Computed values

Crystal & Case & Functional & Remark & Smallest bond length d(Ta–N) [Å] & Largest bonded Ta–N distance [Å] & d(Ta–C_ads) [Å] \\
\hline
distorted cubic TaN(100) without adsorbates & surface Ta atom (bonded to 5 N, and to C of the adsorbate; 0.6 Å below the adsorbate-free surface's top heavy atom) beside reacted hexafluorobutadiene (split into C4F2 (on N and Ta) and 4 × F (on Ta)), surface coverage 0.65 nm⁻² & r2SCAN+rVV10 & the thin slab distorts; the surface is metastable, as it has a lower form; other products may be lower & 2.12 & 2.40 & 2.31 \\